r²SCAN predicts that a zircon gadolinium orthovanadate(101) slab (Gd-terminated, with 2 O beneath) has a μ_loc (topmost Gd atoms) of 6.82 μ_B.

r²SCAN gives an orthorhombic PuPt(110) slab in Cmcm, orthorhombic (Pt-terminated, with Pu beneath) a μ_loc (topmost Pu atoms) of 5.00 μ_B.

r²SCAN gives a trigonal Sr₃Mn₂WO₉(101̄0) slab in P3̄m1, trigonal (terminated by half a layer of O, with SrMnO, 2 O and SrWO beneath) a μ_loc (topmost Mn atoms) of 2.96 μ_B.

r2SCAN+U gives a triclinic NiV₂Te₂O₁₀(001) slab in P1̄, triclinic (O-terminated, with O and V beneath) a μ_loc (topmost Ni atoms) of 1.67 μ_B.

r²SCAN predicts that the (001) face of florenskyite (TiFeP) (Fe-terminated, with P beneath) has a μ_loc (topmost Fe atoms) of 2.77 μ_B.

r2SCAN+U gives the (11-20) surface of GaCr(BO3)2 in R-3 (ending in O over 2 O) a μ_loc (topmost Cr atoms) of 2.34 μ_B.

r²SCAN gives a monoclinic Sr₂RhF₈(110) slab in C2/m, monoclinic (F-terminated, with Sr beneath) a μ_loc (topmost Rh atoms) of 0.56 μ_B.

r²SCAN gives an orthorhombic V₆ZnAl₅(011) slab in Immm, orthorhombic (terminated by half a layer of Zn, with V beneath) a μ_loc (topmost V atoms) of 2.34 μ_B.

r²SCAN predicts that the (001) surface of CuNbO3F in P-1 (ending in O over F) has a μ_loc (topmost Cu atoms) of 0.64 μ_B.

r2SCAN+U gives a triclinic Sr₂Ni(SeO₃)₃(010) slab in P1̄, triclinic (O-terminated, with SrSe beneath) a μ_loc (topmost Ni atoms) of 1.70 μ_B.

r²SCAN predicts that the (11-20) surface of Cu3MgFe2O8 in R-3m (ending in half a plane of Cu2O4 over CuMgFe2O4) has a μ_loc (topmost Cu atoms) of 0.00 μ_B.

r²SCAN gives the (010) surface of SrOsO3 in Pnma (ending in half a plane of Os over O) a μ_loc (topmost Os atoms) of 0.01 μ_B.